According to DFT-r2SCAN, ZrTi2Pd4Sb4 [Pm] (remark: metallic, and in good metals electrons carry most of the heat) has a bulk over shear modulus of 2.91, a longitudinal sound speed of 4.42 km/s, a transverse sound speed of 2.15 km/s, a mean sound speed of 2.41 km/s, a Debye temperature of 265 K and a minimum lattice thermal conductivity of 0.66 W/(m K).